At the r2SCAN+rVV10 level, SiH₂Cl₂ on amorphous Al₂O₃ with 7.2 OH/nm² (coverage 0.90 per nm², intact) (remark: not checked against measurements; one small patch, and a learned potential made the glass; the surface is metastable, as it has a lower form; a bond of the surface opens) shows an adsorption energy (negative if bound) of -1.12 eV.
According to RPBE-D3//r2SCAN+rVV10, HfCp2Me2 adsorbed on α-cristobalite SiO2(101) with 2.4 OSiMe3 and 2.4 OH per nm² (coverage 0.61 per nm², intact) (remark: not checked against measurements; one of several forms of this termination) has an adsorption energy (negative if bound) of -0.57 eV.
According to RPBE-D3//r2SCAN+rVV10, hexafluorobutadiene adsorbed on bare Si(100), with buckled dimers (p(2×2)) (coverage 0.85 per nm², intact) (remark: the same calculation in r2SCAN+rVV10 missed its lab check) has an adsorption energy (negative if bound) of -2.34 eV.
At the HSE06-D3//r2SCAN+rVV10 level, BF₃ adsorbed on hydroxylated m-HfO₂(1̄11), 2.3 terminal + 2.3 bridging OH nm⁻² (coverage 0.76 per nm², intact) (remark: not checked against measurements) shows an adsorption energy (negative if bound) of -1.93 eV.
According to RPBE//rev-vdW-DF2, C2H6 adsorbed on Si-terminated C54-TiSi2(111) (remark: the same calculation in rev-vdW-DF2 missed its lab check) has an adsorption energy E_ads (negative = bound) of 0.11 eV and a formation energy (reference species: CH₄(g), H₂(g)) of 0.93 eV.
At the RPBE//rev-vdW-DF2 level, Si₂H₆* on Cl-precovered Mo(110), 8.9 Cl nm⁻² (1.12 nm² cell) (remark: the same calculation in rev-vdW-DF2 missed its lab check on clean surfaces; an adsorbed state may be short-lived) shows an adsorption energy E_ads (negative = bound) of 0.19 eV.
According to r2SCAN+rVV10//rev-vdW-DF2, Ru(dmpd)2 adsorbed on Ru(10-11) (dmpd: 2,4-dimethylpentadienyl) (remark: the same calculation in rev-vdW-DF2 missed its lab check) has an adsorption energy E_ads (negative = bound) of -1.71 eV and a ΔEf (vs. Ru(s), CH₄(g), H₂(g)) of 13.91 eV.